Computed values

gallium(III) nitride, substitutional tin on the gallium site complexed with a nitrogen vacancy defect, charge +1, spin 1/2, about C1 symmetry; r²SCAN on HSE06 geometries; N↑ − N↓ summed over all Ga atoms: 0.51 electrons; N↑ − N↓ summed over all N atoms: 0.38 electrons; N↑ − N↓ summed over all Sn atoms: 0.11 electrons